DFT results

DD-r²SCANH run on ditantalum pentoxide (Ta₂O₅) (space group Cmmm), Rh replacing Ta, 1 in 12 finished: calculated width of the largest electronic gap close to EF = 2.565 eV, calculated HOMO-LUMO gap = 2.565 eV, net spin magnetization integrated over the cell = 2 μ_B, largest local magnetic moment (spin contribution) = 0.855 μ_B [measured: undoped Ta2O5 (phase not stated): band gap 4.0 eV (approximate)]
DFT (LDA) run on InGa3Se4 (space group Cm) finished: calculated band gap = 0.60 eV
DD-r²SCANH run on chalcopyrite zinc silicon diarsenide (space group I4̄2d) finished: calculated width of the largest electronic gap close to EF = 1.794 eV, calculated HOMO-LUMO gap = 1.794 eV [measured: band gap 1.7 eV (chalcopyrite, 298 K)]
rVV10 run on Au₃BiMg₂(101) slab (space group P4/mmm), 15.8 Å film finished: electron work function = 4.07 eV